Compound  Space group  Functional  Remark  Result  expt.
W2P3  C2/m  PET-OMAD-S (machine-learned potential)  -  G_Hill 95.19 GPa; Hill Young's modulus E_H 234.9 GPa; Poisson's ratio (Hill) 0.234; v_L (polycrystal) 5.223 km s⁻¹; transverse acoustic velocity v_T in polycrystalline form 3.078 km s⁻¹; Debye temperature from elastic wave velocities 409.7 K  -
Mg₂LuTaO₆  R3  GGA-PBEsol  -  G_Hill 82.48 GPa; Hill Young's modulus E_H 210.3 GPa; elastic stiffness constant C11 282.1 GPa; elastic stiffness constant C12 119.6 GPa; elastic stiffness constant C13 91.42 GPa  -
Mn₂Co₄AlGe  P4/mmm  PET-OMat-S (machine-learned potential)  -  G_Hill 104.5 GPa; Hill Young's modulus E_H 270.2 GPa; elastic stiffness constant C11 382.0 GPa; elastic stiffness constant C12 99.34 GPa; elastic stiffness constant C13 173.0 GPa; elastic stiffness constant C33 304.0 GPa  -
BaZnGe₂O₆  R3̄  rigid-ion Morse (force field)  -  G_Hill 41.92 GPa; Hill Young's modulus E_H 109.3 GPa; elastic stiffness constant C11 269.1 GPa; elastic stiffness constant C12 90.40 GPa; elastic stiffness constant C13 21.12 GPa; elastic stiffness constant C33 120.6 GPa  -
Ta₂P₂SO  P1̄  MACE-MPA-0 (machine-learned potential)  -  G_Hill 45.77 GPa; Hill Young's modulus E_H 123.4 GPa; Poisson's ratio (Hill) 0.348; v_L (polycrystal) 4.807 km s⁻¹; transverse acoustic velocity v_T in polycrystalline form 2.320 km s⁻¹; Debye temperature from elastic wave velocities 312.3 K  -
Ti6Ga2C  Fm-3m  MACE-MPA-0 (machine-learned potential)  -  G_Hill 54.65 GPa; Hill Young's modulus E_H 145.0 GPa; elastic stiffness constant C11 169.9 GPa; elastic stiffness constant C12 124.1 GPa; elastic stiffness constant C44 96.47 GPa; Poisson's ratio (Hill) 0.327  -
CdTe  R-3m  PET-OMat-S+D3(BJ) (machine-learned potential)  -  G_Hill 12.21 GPa; Hill Young's modulus E_H 29.43 GPa; elastic stiffness constant C11 42.17 GPa; elastic stiffness constant C12 12.30 GPa; elastic stiffness constant C13 3.78 GPa; elastic stiffness constant C33 29.91 GPa  CdTe (F-43m): shear modulus 14.2 GPa, Young's modulus 37.3 GPa
mercury(II) sulfide (HgS)  I4̄m2  r²SCAN  -  G_Hill 14.59 GPa; Hill Young's modulus E_H 40.42 GPa; elastic stiffness constant C11 83.72 GPa; elastic stiffness constant C12 38.40 GPa; elastic stiffness constant C13 53.49 GPa; elastic stiffness constant C33 68.43 GPa  -
MnV2B4  Immm  MACE-MPA-0 (machine-learned potential)  -  G_Hill 177.1 GPa; Hill Young's modulus E_H 433.8 GPa; Poisson's ratio (Hill) 0.225; v_L (polycrystal) 9.405 km s⁻¹; transverse acoustic velocity v_T in polycrystalline form 5.605 km s⁻¹; Debye temperature from elastic wave velocities 908.0 K  -
Rb₄IrS₄  C2/m  MACE-MPA-0 (machine-learned potential)  not the ground state  G_Hill 8.65 GPa; Hill Young's modulus E_H 22.58 GPa; Poisson's ratio (Hill) 0.304; v_L (polycrystal) 2.892 km s⁻¹; transverse acoustic velocity v_T in polycrystalline form 1.533 km s⁻¹; Debye temperature from elastic wave velocities 158.7 K  -
HfMgTi2Sb2  I4mm  r²SCAN  -  G_Hill 36.90 GPa; Hill Young's modulus E_H 97.60 GPa; elastic stiffness constant C11 126.2 GPa; elastic stiffness constant C12 68.59 GPa; elastic stiffness constant C13 65.74 GPa; elastic stiffness constant C33 182.4 GPa  -
Bi₃O₄Cl  P4/mmm  MACE-MPA-0 (machine-learned potential)  -  G_Hill 21.74 GPa; Hill Young's modulus E_H 58.76 GPa; elastic stiffness constant C11 141.7 GPa; elastic stiffness constant C12 78.92 GPa; elastic stiffness constant C13 33.32 GPa; elastic stiffness constant C33 74.06 GPa  -
In₄Al₃P₆Sb  R3m  vdW-DF2  -  G_Hill 31.13 GPa; Hill Young's modulus E_H 77.72 GPa; elastic stiffness constant C11 97.23 GPa; elastic stiffness constant C12 31.33 GPa; elastic stiffness constant C13 24.58 GPa; elastic stiffness constant C33 107.7 GPa  -
Mg₃Zn₄S₅Se₂  R3m  MACE-MPA-0 (machine-learned potential)  -  G_Hill 22.52 GPa; Hill Young's modulus E_H 59.66 GPa; elastic stiffness constant C11 89.15 GPa; elastic stiffness constant C12 43.57 GPa; elastic stiffness constant C13 34.91 GPa; elastic stiffness constant C33 106.0 GPa  -
Al₈N₇As  Fmm2  GGA-PBEsol  -  G_Hill 97.10 GPa; Hill Young's modulus E_H 245.0 GPa; Poisson's ratio (Hill) 0.262; H_V (empirical estimate) 14.66 GPa; v_L (polycrystal) 9.303 km s⁻¹  -
lithium gallium diselenide (LiGaSe₂)  P4̄m2  GGA-PBEsol  -  G_Hill 17.00 GPa; Hill Young's modulus E_H 44.87 GPa; elastic stiffness constant C11 90.51 GPa; elastic stiffness constant C12 13.10 GPa; elastic stiffness constant C13 28.57 GPa  -